* Au3In3Ti2 in Amm2, pressure: 6 GPa: DFT-PBE density of electronic states g(E) within roughly 0.2 eV on either side of the Fermi level 0.622 states/eV per atom